trigonal Ba4Cr2NbS9 (space group P321) | r2SCAN | spontaneous magnetization: 0.050 T
Cs3LiPu2Cl9 (space group P-3m1) | r2SCAN+U | spontaneous magnetization: 0.27 T | spin polarization P at the Fermi energy: 100 %
tetragonal Ca2Sb (space group P4/nmm) | r2SCAN+rVV10 | spontaneous magnetization: 0.12 T | spin polarization P at the Fermi energy: 62 %
trigonal RbMgUCl6 (space group P-31c) | r2SCAN+U | spontaneous magnetization: 0.12 T
tetragonal BaSr3Pd2O4F4 (space group P4mm) | r2SCAN | spontaneous magnetization: 0.008 T | spin polarization P at the Fermi energy: -55 %
tetragonal La5Zn4Ga (space group P4/mmm) | r2SCAN | spontaneous magnetization: 0.018 T | spin polarization P at the Fermi energy: 7 %
tetragonal Y4ScMg (space group P4/mmm) | r2SCAN | spontaneous magnetization: 0.023 T | spin polarization P at the Fermi energy: -8 %
cubic RbPu3Br8 (space group Pm-3m) | r2SCAN+rVV10 | spontaneous magnetization: 0.51 T | spin polarization P at the Fermi energy: 100 %
tetragonal Pu2SbTe (space group P4/mmm) | r2SCAN+rVV10 | spontaneous magnetization: 1.02 T | spin polarization P at the Fermi energy: 96 %
YSc6Hf2 (space group P-6m2) | r2SCAN | spontaneous magnetization: 0.036 T | spin polarization P at the Fermi energy: 4 %
Mn12Fe17 (space group I-43m) | r2SCAN | spontaneous magnetization: 1.49 T | spin polarization P at the Fermi energy: -37 %
monoclinic NaTl2CeBr6 (space group P21/c) | r2SCAN+U | spontaneous magnetization: 0.034 T
NiPd4Au3 (space group I4/mmm) | r2SCAN | spontaneous magnetization: 0.16 T | spin polarization P at the Fermi energy: -27 %
Ti3NbGa (space group P21/m) | r2SCAN | spontaneous magnetization: 0.23 T | spin polarization P at the Fermi energy: 10 %
Cs2PuO2Cl4 (space group C2/m) | r2SCAN+rVV10 | spontaneous magnetization: 0.092 T
orthorhombic YZrCo6B4 (space group Pmmm) | r2SCAN | spontaneous magnetization: 0.025 T | spin polarization P at the Fermi energy: 15 %